Simulation summary

Formula & Space group & Case & Method & Refractive index at 589 nm with excitons & measured \\
\hline
O3 Sn1 Sr1 & #74 & +0.75% shear, axes [010] and [100] & HSE06+BSE & 2.055 & - \\
zinc blende MgSe & - & +1.2% (001) biaxial strain & HSE06+BSE & 2.441 & unstrained MgSe (rock salt, Fm-3m): refractive index = 2.44 (at 589 nm) \\
Sr2ZnO2Br2 & C2/m & - & HSE06+BSE & 2.056 & - \\
Al2 In1 N3 & #44 & -0.5% (010) biaxial strain & HSE06+BSE & 2.401 & - \\
Ba1 O8 Si2 Sr2 Zn1 & #164 & -1.5% (112̄0) biaxial strain & HSE06+BSE & 1.907 & - \\
HfO2 & P42/nmc & -3% biaxial strain in the (110) plane & HSE06+BSE & 2.270 & unstrained HfO2 (phase not stated): refractive index = 1.95 (infrared) \\
BaHAt & P4/nmm & - & HSE06+BSE & 2.407 & - \\
SnGeO4 & P2/c & - & HSE06+BSE & 2.068 & - \\
Ba2SnO4 & Pbam & - & HSE06+BSE & 2.108 & - \\
zinc-blende BP & F-43m & +1.5% shear strain between [001] and [110] & HSE06+BSE & 3.221 & unstrained BP (F-43m): refractive index = 3.1 (at 589 nm) \\
Cs1 I3 Rb2 & #164 & - & HSE06+BSE & 1.890 & - \\
Al2 As1 P1 & #160 & same cell size and shape as Ga₂PAs & HSE06+BSE & 3.247 & - \\
O6 Si1 Sn1 Zn2 & #146 & - & HSE06+BSE & 2.002 & - \\
H1 I2 K1 & #140 & - & HSE06+BSE & 2.175 & - \\
Mg3 O4 Zn1 & #221 & -1.5% strain applied along the [111] axis & G0W0+BSE & 1.811 & - \\
θ-Al2O3 & C2/m & at 6 GPa & HSE06+BSE & 1.786 & Al2O3 (phase not stated) at ambient pressure: refractive index = 1.75 (visible) \\